Simulation summary

| Crystal | Symmetry | Functional | Remark | Alloy formation enthalpy from the Cmmm parent compounds Mg₂NiO₄ and Mg₂NiS₄ [meV/atom] |
|---|---|---|---|---|
| orthorhombic Mg₂NiS₂O₂ | No. 65 | DFT (LDA) | doubtful: the cell and its end members may not have kept one structure | 161.1 |